methylated amorphous SiO2 (a model of SiOCH), with 2.8 Si-CH3 and 1.4 OH per nm², reaction C8H18O3P* + H* → OctPO3H2 at a full inhibitor layer of octylphosphonic acid (bound by OctPO3H2 + OH* → PC8H18O3* + H2O; 0.7 per nm²), 1.45 nm² cell
functional: HSE06-D3(BJ)//r2SCAN+rVV10
remark: r2SCAN+rVV10 missed its lab check on layers' densities and losses; crowded by its periodic images; one patch of a glass that a learned potential made; the products lie above the transition state; the saddle may be that of another motion; the slab may have a lower form
E_a: 0.91 eV

Si(110) surface with each topmost Si atom bonded to one F atom, etch step (*Si)(*SiF)2SiF + HF(g) → (*SiF)2SiF2 + *SiH (HF breaking the Si-Si back bond), 1.25 nm² cell
functional: RPBE//r2SCAN+rVV10
remark: r2SCAN+rVV10 missed its lab check on barriers
barrier height ΔE‡ above the adsorbed pre-reaction complex: 1.77 eV
saddle-point energy relative to the separated-reactant asymptote: 1.84 eV
ΔE‡_rev: 2.24 eV
overall activation energy (maximum energy increase from any state to any subsequent state): 1.84 eV